DFT results

dissociation of adsorbed SiBr3Cl into adsorbed SiBr2Cl and Br on Mo/Si-terminated tetragonal MoSi2(110) by harmonic transition-state theory on RPBE//rev-vdW-DF2 (remark: the barrier may be too low, as DFT didn't follow the whole path) -> log10(kf/s⁻¹) at 200 °C 10.3, log10(kf/s⁻¹) at 300 °C 10.7, log10(kf/s⁻¹) at 400 °C 11.0, 300 °C reverse rate constant per site at unit coverages, log10(k/s⁻¹) 5.0, log10 of the fraction of gas-phase collisions with the surface that lead to reaction at 300 °C 0.0
reaction Ti(CH3CH(CH3)O)2* → Ti(CH3CH(CH3)O)* + CH3CH(CH3)O* on Si/Ti-terminated C54-TiSi2(131) (axes a < b < c) by harmonic transition-state theory on r²SCAN+rVV10//rev-vdW-DF2 (remark: the same calculation in rev-vdW-DF2 missed its lab check on barriers) -> log10(kf/s⁻¹) at 200 °C -4.7, log10(kf/s⁻¹) at 300 °C -1.5, log10(kf/s⁻¹) at 400 °C 0.8, 300 °C reverse rate constant per site at unit coverages, log10(k/s⁻¹) 8.0
reaction Ru(C6H6)(chd)* → Ru(C6H6)* + chd* on Al-terminated RuAl(100) precovered with 14.9 Al per nm², 1.61 nm² cell, chd: 1,3-cyclohexadiene by harmonic transition-state theory on rev-vdW-DF2 (remark: this method missed its lab check on clean surfaces' barriers; the barrier may be too high, as the path starts above the reactants' lowest state; the layer is metastable; no saddle, and the path may rise further; may be too fast, as any rise to the separated fragments isn't counted) -> log10(kf/s⁻¹) at 200 °C -20.3, log10(kf/s⁻¹) at 300 °C -14.5, log10(kf/s⁻¹) at 400 °C -10.4, log10 of the fraction of gas-phase collisions with the surface that lead to reaction at 300 °C -24.8
the reaction Ta(NH2)(Cp)* → Ta(NH2)* + (Cp)* on N-terminated ε-TaN(10-11) by harmonic transition-state theory on optB88-vdW//rev-vdW-DF2 (remark: the same calculation in rev-vdW-DF2 missed its lab check on barriers; the saddle has no imaginary mode on a rigid slab; the surface itself rearranges) -> log10(kf/s⁻¹) at 200 °C -10.7, log10(kf/s⁻¹) at 300 °C -6.6, log10(kf/s⁻¹) at 400 °C -3.6, 300 °C reverse rate constant per site at unit coverages, log10(k/s⁻¹) 0.2